Calculated properties

DFT (r2SCAN) gives CoNi3Cu4 (P4mm, tetragonal) an electronic DOS in a window of about ±0.2 eV centered on the Fermi energy of 0.531 states/eV per atom, a spin polarization around the Fermi energy of -42.98 % and a largest single-site spin moment (m_max) of 1.969 Bohr magnetons. DFT (r2SCAN) gives Hf2PtNiGe2 (R3m) (on the lattice of Ti2PtNiGe2) a B0 of 238 GPa. hybrid DFT (HSE06) gives Li3Ag2Cu (Amm2, orthorhombic) ((001) in-plane biaxial strain of -3%) a theoretical band gap of 0.0 eV. hybrid DFT (HSE06) gives Sr2BaAsPO8 (R3m, rhombohedral) a lowest photon energy hν with α ≥ 10 μm⁻¹ of 7.376 eV, an optical reflectivity at a wavelength of 589 nm of 7.444 %, a 589 nm refractive index of 1.750, an extinction coefficient κ (λ = 589 nm) of 0.000, a 193 nm refractive index of 2.012 and an extinction coefficient κ (λ = 193 nm) of 0.001. WC gives CsMg3CdBi3 (Pmm2, orthorhombic) (remark: doubtful: it includes the strain energy of another functional's geometry) a formation enthalpy of -0.3 eV atom⁻¹. rVV10 predicts that PSb2Te4 (R-3m, rhombohedral) (remark: without LO-TO splitting) has a maximum zone-center phonon frequency (no LO-TO splitting) of 173 cm-1. N12 predicts that MgIr2O6 (P-42_1m, tetragonal) has a formation enthalpy of -1.1 eV atom⁻¹. DFT-PBEsol gives Mg3Cd2ZnSe6 (P3m1) an electron effective mass of 0.12 m_0.